Computed values

trigonal Ti2As (titanium arsenide) (space group #157)
functional: optB86b-vdW
density of states within about 0.4 eV of the Fermi level: 0.998 states/eV per atom

triclinic GeSc5Se5 (space group #2)
functional: DFT (PBEsol)
remark: doubtful: it relaxed to a cell whose proportions differ from the given one's by over 8%
density of states within about 0.4 eV of the Fermi level: 0.239 states/eV per atom

UMoC2 (space group Pnma)
functional: DFT (PBEsol)
density of states within about 0.4 eV of the Fermi level: 0.922 states/eV per atom

rhombohedral intermetallic Sc3RhPt3 (space group #148), Sc-site Zr, 16.7% Zr doping
functional: DFT (PBEsol)
density of states within about 0.4 eV of the Fermi level: 0.520 states/eV per atom

trigonal intermetallic BaSrAg2Zn2 (space group #164), neutral Sr vacancy, 24 atoms/cell
functional: TM
density of states within about 0.4 eV of the Fermi level: 0.661 states/eV per atom

tetragonal intermetallic NbCrNi14 (space group #123), Ni-site Mn (site 1 of 5), site fraction 1/28
functional: r2SCAN meta-GGA
density of states within about 0.4 eV of the Fermi level: 0.995 states/eV per atom
spin polarisation near the Fermi level: -34.78 %
net spin moment of the cell: 18.7 μB
largest spin moment on one atom: 3.694 μB

rhombohedral C21Hf7MoNb13W7 (space group #146)
functional: HSE06 hybrid DFT
density of states within about 0.4 eV of the Fermi level: 0.219 states/eV per atom

Ag8Sn3 (space group C2/m)
functional: v2-sregTM
density of states within about 0.4 eV of the Fermi level: 0.311 states/eV per atom

vanadium dioxide(R), vanadium-site Ag, site fraction 1/8
functional: HSE06 hybrid DFT
density of states within about 0.4 eV of the Fermi level: 0.083 states/eV per atom
spin polarisation near the Fermi level: 99.97 %
net spin moment of the cell: 4 μB
largest spin moment on one atom: 0.954 μB

monoclinic OSi10Sr10 (space group #12)
functional: DFT (PBEsol)
density of states within about 0.4 eV of the Fermi level: 0.326 states/eV per atom

rhombohedral MoS7SeTa3 (space group #160), neutral N interstitial, 36 atoms/cell
functional: HSE06+D3(BJ)
density of states within about 0.4 eV of the Fermi level: 0.288 states/eV per atom

orthorhombic Al2As3In2N (space group #25)
functional: TM
density of states within about 0.4 eV of the Fermi level: 0.062 states/eV per atom

B2 CoAl (space group Pm-3m), Si substituting for Al, 1 in 16
functional: HSE06 hybrid DFT
density of states within about 0.4 eV of the Fermi level: 0.336 states/eV per atom

cubic manganese aluminum (MnAl) (space group #221), Mn-site Be, 25% Be doping
functional: r2SCAN-L
density of states within about 0.4 eV of the Fermi level: 0.786 states/eV per atom
spin polarisation near the Fermi level: -52.24 %
net spin moment of the cell: 4.851 μB
largest spin moment on one atom: 1.726 μB

rhombohedral AsScSeY (space group #160), neutral Sc vacancy, 28 atoms/cell
functional: r2SCAN meta-GGA
density of states within about 0.4 eV of the Fermi level: 0.425 states/eV per atom

La6As2P3S (space group C2/m), neutral As vacancy, 36-atom cell
functional: HSE06 hybrid DFT
density of states within about 0.4 eV of the Fermi level: 0.283 states/eV per atom

monoclinic intermetallic La2Ir2Al3 (space group #12)
functional: HISS+SOC
density of states within about 0.4 eV of the Fermi level: 0.421 states/eV per atom

hexagonal intermetallic Co2Al5 (space group #194), Al-site vanadium (next to 6 Al and 6 Co), site fraction 1/20
functional: DFT-LDA
density of states within about 0.4 eV of the Fermi level: 0.359 states/eV per atom

rhombohedral intermetallic Hf2NiAl3 (space group #166)
functional: DFT (PBEsol)
density of states within about 0.4 eV of the Fermi level: 0.808 states/eV per atom

Pd4Pt4Si3Ge (space group I4mm)
functional: DFT (PBEsol)
density of states within about 0.4 eV of the Fermi level: 0.217 states/eV per atom
highest zone-centre vibration of the computed cell: 438.9 cm⁻¹
energy of mixing from PdPtGe and PdPtSi in the P4/nmm structure: 2.106 meV/atom

hexagonal intermetallic La3Ga (space group #194), Ga-site Si, site fraction 1/6
functional: MS1
density of states within about 0.4 eV of the Fermi level: 0.979 states/eV per atom

tetragonal CeNiB4 (cerium nickel boride) (space group #139), Ce-site Ba (21-fold site), site fraction 1/4
functional: TM
density of states within about 0.4 eV of the Fermi level: 0.864 states/eV per atom

NbTi5O12 (space group C2/m), neutral O vacancy (site 4 of 5), 36-atom cell
functional: HISS
density of states within about 0.4 eV of the Fermi level: 0.271 states/eV per atom

Laves phase Cu3Mg2Si
functional: r2SCAN meta-GGA
density of states within about 0.4 eV of the Fermi level: 0.218 states/eV per atom